At the r²SCAN + Landauer transport level, Zn at the Σ3 (112)[1-10] symmetric tilt grain boundary in fcc Ir (substituting for Ir, 2.76 solute atoms per nm²) (remark: this method missed its lab check on pure metals' clean boundaries; may not be converged) shows a solute contribution to the specific grain boundary resistance of 0.207 fΩ m², an AR of 0.782 fΩ m², a mean electron reflectivity of 61.0 % and a specific Landauer conductance (per unit area) of 0.7801 ×10¹⁵ S/m². According to r²SCAN on HSE06 geometries, Rh_Zr in monoclinic ZrO2 (Q = +1, S = 1, ~C1) has an integrated spin density summed over all O sites of 0.92 electrons, an integrated spin density summed over all Rh sites of 1.08 electrons and an integrated spin density summed over all Zr sites of 0.00 electrons. At the HISS level, the Al_Hf-Al_Hf complex in baddeleyite-type HfO2 (net magnetization 1 μB (q = -1), 0 μB (q = -2), metastable geometry for q = -2) (remark: one charge is never the lowest (negative U)) shows a ΔQ in the one-dimensional configuration coordinate diagram (-1/-2) of 4.50 amu^½ Å and a largest atom displacement on changing charge state, -1/-2 of 0.64 angstrom. According to LAK on r²SCAN geometries, an In atom (neighbours O at 2.10, 2.12, 2.16 and 2.21 Å; H at 1.90 Å; nearest metal In at 3.28 Å; 1.9 Å from the defect) at interstitial H (charge -1; as H on metal; nearest metals In at 1.9 Å, In at 2.0 Å, In at 2.8 Å, In at 3.0 Å and In at 3.3 Å) in glassy In2O3 (remark: such values missed their lab check, which had only other elements; a learned potential made the glass; usually not the lowest form at this charge; the sign means little, as η is near 1) has a C_Q (e²qQ/h) of ¹¹⁵In of -172 MHz and an EFG asymmetry parameter η of 0.99. According to HSE06-D3(BJ)//r²SCAN+rVV10, the etch step HCl(g) → Cl (on 1 Zn) + H (on 1 S), with the surface's Zn-S parted (HCl splitting its H-Cl bond, starting over Zn and S) on bare zinc-blende ZnS(110) (computational cell spanning 1.22 nm² in the surface plane) (remark: not checked against measurements; a lower path may exist) has an energy barrier from the adsorbed reactants to the transition state of 0.68 eV, a transition-state energy relative to the separated reactants of 0.09 eV and a ΔE‡_rev of 0.30 eV. According to DFT-r2SCAN, an unsupported 2.99-nm-thick nanosheet with (0001) faces, made of Ru [P63/mmc, #194] (thickness: 14 atomic layers, adsorbate: F (ordered, top side only), coverage: 7.9 atoms/nm²) has a relaxed interlayer distance between layers 1 and 2 from the top of 2.028 angstrom, a relaxed interlayer distance between layers 2 and 3 from the top of 2.151 angstrom and a relaxed interlayer distance between layers 3 and 4 from the top of 2.152 angstrom. According to DFT-r2SCAN, an O atom (bonded to 2 In and 2 Ga; 3.04 Å from the defect) at interstitial H (charge +1; as a hydroxyl; nearest metals In at 2.4 Å, In at 2.4 Å, In at 2.7 Å, Ga at 2.7 Å and Ga at 2.9 Å) in indium gallium oxide (amorphous, 2 In per 1 Ga) (remark: such values missed their lab check; a learned potential made the glass; the sign means little, as η is near 1) has a ¹⁷O quadrupole coupling C_Q (eQV_zz/h) of -2.41 MHz and an EFG asymmetry parameter η of 0.98. According to optB86b-vdW on r²SCAN geometries, tin diffusion via vacancies in NbN [P-6m2, #187] (replacing niobium, with a niobium-site vacancy as its partner) (remark: not checked against measurements) has a vacancy–solute binding energy, positive for attraction of 0.36 eV. According to r²SCAN+rVV10, the band of the symmetric Mo-Cl stretch of Cl bonded to Cu and Mo (one mode per cell) at the reacting site after the step MoOCl4 → MoOCl3* + Cl* on pristine Cu(111) (cell covering 0.9 square nanometres) (remark: the product may have lower forms) has an average bond length for the stretching mode of 2.424 angstrom, an interatomic force constant along the bond axis, from the Cartesian Hessian of 5.9 eV/Å² and an assigned motion's contribution to the vibrational band of 79 %. At the harmonic transition-state theory on rev-vdW-DF2 level, the reaction MoOCl4* → MoCl4* + O* on Mo(321) precovered with 7.2 Cl per nm² (1.11 nm² cell) (remark: this method missed its lab check on clean surfaces' barriers; the layer rearranges into a higher form than its reference, and a lower one may exist; any barrier to entering the layer is left out; further bonds break past the saddle) shows a common logarithm of the reaction probability per surface collision from the gas phase at 300 °C, layer blocking not included of 0.0. According to RPBE//r²SCAN+rVV10, the reaction H2 → H* + H* (dissociative adsorption) on bare GaAs(110) (1.35 nm² cell) (remark: not checked against measurements) has an energy of adsorption before reaction, with negative values for bound states of 0.07 eV, an energy of reaction, from isolated reactants to product of 0.70 eV and a reaction energy at the most stable site found, from separated reactants to product of 0.18 eV. According to DFT-r2SCAN, a Zn atom (neighbours O at 1.87, 1.90 and 2.17 Å; H at 1.62 Å; nearest metal Zn at 2.95 Å; 1.62 Å from the defect) at an O vacancy holding one H (charge +1; as H on metal; the missing O was bonded to 1 Ga and 2 Zn; nearest metals Zn at 1.7 Å, Zn at 1.8 Å, Ga at 2.9 Å, Zn at 3.0 Å and Zn at 3.5 Å) in gallium zinc oxide (amorphous, 1 Ga per 5 Zn) (remark: not checked against measurements; a learned potential made the glass; without the cell's charged background, about 0.2 eV higher per unit of positive charge; with the core hole its sign may differ) has an initial-state Zn 1s binding energy relative to the average for zinc in the defect-free film of 0.18 eV and an initial-state Zn 1s core-level binding energy shift relative to the same atom in the defect-free structure of 0.21 eV. At the r²SCAN+rVV10 level, the reaction Si2Cl6(g) → Si2Cl5* + Cl* (dissociative adsorption; Si2Cl5 goes to the Si rest atom and Cl to the Si adatom) at an adatom and the nearest rest atom (bare Si and bare Si) on clean Si(111)-(2×2) adatom reconstruction (cell cross-section 1.54 nm² parallel to the surface) (remark: not checked against measurements) shows an energy of adsorption before reaction, with negative values for bound states of -0.51 eV and an energy of reaction, from isolated reactants to product of -2.43 eV. According to RPBE//r²SCAN+rVV10, the ligand transfer O* + COCl2 → O-COCl* + Cl*, which hands Cl to a top Si atom (originally bonded to 4 O) on amorphous SiO2 with 1.4 free OH per nm² (1.45 nm² cell) (remark: not checked against measurements; one patch of a glass that a learned potential made; the site is in a strained three-membered ring; the surface is metastable, as it has a lower form) has an energy of adsorption before the reaction step (negative if bound) of 0.37 eV, a reaction energy referenced to the separated reactants of -0.40 eV and a reaction energy from the separated reactants to the product, at the best site found of -0.56 eV. According to r²SCAN on r²SCAN+rVV10 geometries, a surface Si atom (bonded to 3 N, and to O of the adsorbate; 2.1 Å below the adsorbate-free surface's top heavy atom) beside reacted O2 (split into O (on N) and O (on Si)) on amorphous Si3N4 terminated with 4.3 F and 4.3 NH per nm² (θ = 0.86 nm⁻²) (remark: one small patch, and a learned potential made the glass; the surface is metastable, as it has a lower form; other products may be lower) has a ground-state QTAIM charge of Si of 3.10 e and a Bader charge on Si in the core-hole state, including the charge of the hole of 3.12 e. According to LAK on r²SCAN geometries, MgZnO2 (Pmc2₁) with 6.25% In substitution for Zn (1.3×10²¹ cm⁻³) (ordered alloy supercell, periodic charge-neutral doping, pristine r2SCAN lattice constants, SOC not included) (remark: not checked against measurements) has an εF − εc of 0.989 eV.